First-principles data

r2SCAN+rVV10 on r2SCAN geometries run on F-passivated 2×1 Si(100) surface with each dimer atom capped by a single F, one impact of a neutral 50 eV Ar atom, incident at 75° from the normal, on a line that passes 1.24 Å from F 1.5 Å above the top and 0.74 Å from F 1.5 Å above the top, slab at 0 K (remark: not checked against measurements; one trajectory, not a mean) finished: lasting energy change (of the relaxed slab and whatever left it, at rest, over the untouched slab and the free projectile) = 1.20 eV